DFT results

According to derived from AMSET without the carriers' screening of phonons (r2SCAN's bands fitted to HSE06's, with spin-orbit coupling), and from the phonons' Boltzmann equation (r2SCAN), K2Mg2Si2O7 (P-31m) has a peak n-type ZT at 600 K with the lattice thermal conductivity scaled from 300 K of 0.0242.
According to r2SCAN meta-GGA, a (116)-oriented surface of tetragonal Sr2LuPt7P3 (I-4m2) has a γ_surf of 1.1 J m-2.
According to r2SCAN meta-GGA, tetragonal Y5ZnTe4 (I4/m) has a bulk modulus of 59 GPa.
At the r2SCAN meta-GGA level, Sc2WC2 (C2/c) shows a root mean square Fermi velocity of 3.59 10⁵ m/s, an ω_p,a of 3.21 eV, an unscreened plasma frequency along b of 2.79 eV and a c-axis plasma energy ħω_p of 3.05 eV.
According to r2SCAN meta-GGA, NiAs-type palladium monotelluride has a ρ(300 K) for 8 nm × 8 nm wire from r2SCAN of 32.4 μΩ-cm.
At the r2SCAN meta-GGA level, a (102)-oriented surface of tetragonal Ta4SiB (P4/mcc) shows a γ_surf of 3.1 J m-2.
At the r2SCAN meta-GGA level, monoclinic Sc3ZrO (Cm) shows a CIELAB a* − b* of -2.5.
At the r2SCAN with independent particles and HSE06's gap level, monoclinic Ga2Se5 (C2/m) shows a difference in optical absorption threshold between polarizations of 0.29 eV, an electronic contribution to the relative permittivity at the independent-particle level of 9.99, a maximum theoretical power conversion efficiency (PCE) of a solar absorber layer 500 nm thick of 14.0 % and an α(589 nm) of 0.00 per μm.
At the Boltzmann equation in r2SCAN level, HgZn3Te4 (I-42m) (temperature: 300) shows a r²SCAN-calculated mean κ_ph at 300 K of 2.8 W m-1 K-1, a smallest eigenvalue of the κ_L tensor at 300 K (r2SCAN-BTE) of 2.61 W m-1 K-1, a r2SCAN Boltzmann-transport lattice thermal conductivity anisotropy (highest/lowest direction) at 300 K of 1.13, an average frequency-normalised phonon linewidth at 300 K (Boltzmann transport, r2SCAN) of 1.70 % and a wave-like tunneling fraction of the lattice thermal conductivity at 300 K from the Boltzmann transport equation with r2SCAN of 3.03 %.
According to r2SCAN meta-GGA, MAX-phase V2GeC has a net magnetic moment μ of 0.0 Bohr magnetons per atom.
According to r2SCAN meta-GGA, the (100) surface of NdFeGe2 (P21/m) has a γ_surf of 1.0 J m-2.
At the r2SCAN meta-GGA level, tetragonal Ag2AlBS4 (I-4) shows an electronic contribution to the dielectric constant from r2SCAN of 6.09.
According to rev-vdW-DF2, monoclinic K5AuCl4 (C2/m) has a calculated energy band gap of 3.4 eV.
According to r2SCAN meta-GGA, rock salt thorium monocarbide has a net magnetic moment μ of 0.0 Bohr magnetons per atom.
At the r2SCAN meta-GGA level, a (10-14)-oriented surface of rhombohedral CsLaS2 (R-3m) shows a VBM depth below vacuum of 4.5 eV.
According to r2SCAN meta-GGA, rhombohedral Y5N (R-3m) has a ρ_calc of 4.67 g/cc, an E_hull (compound itself excluded from the hull) of 69 meV atom⁻¹, an atomisation energy per atom of 4.82 eV atom⁻¹ and a N(E_F) of 0.70 per eV per atom.
According to r2SCAN, for the best-conducting or the mean polarisation, Tm2Ta3Si4 (P21/c) (remark: above a zero of ε1 at 0.66 eV that is too damped to count) has a lowest plasmon resonance energy (max-conductivity or avg. polarization) of 18.63 eV.
At the HSE06 hybrid DFT level, orthorhombic Na2Sn2Se5 (Pbca) shows a calculated minimum direct band gap of 1.97 eV and a calculated band gap with SOC of 1.92 eV.
At the r2SCAN meta-GGA level, the (100) surface of Nb6Ni16Si7 (Fm-3m) (no spin) shows a γ_surf of 2.8 J m-2.
According to r2SCAN meta-GGA, cubic Ho3Au3Sb4 (I-43d) (remark: 4f moments left out) has a net magnetic moment μ of 0.0 Bohr magnetons per atom.
At the r2SCAN+rVV10 level, a (10-11)-oriented surface of rhombohedral SrAu8Bi3 (R3m) shows a γ_surf of 0.9 J m-2.
According to time-dependent r2SCAN, Gd5Ru2O12 (C2/m) has a TDDFT principal electron energy-loss peak position of 35.8 eV.
According to r2SCAN+rVV10, hexagonal BaBi2O(BO3)2 (P63/m) has a net magnetic moment μ of 0.0 Bohr magnetons per atom.
At the DFT (PBEsol) level, cubic Ru3Si7 (Im-3m) (wavelength: 555, thickness: 200) shows a lowest principal plasma energy of 2.94 eV, an E_p,mid/E_p,max of the three principal plasma energies of 1, a reflectivity R(λ = 555 nm) of 30 %, a plasmonic figure of merit −ε′/ε″ at 555 nm of 0.00, a CIE L* of 62.1 and a color coordinate a* of 2.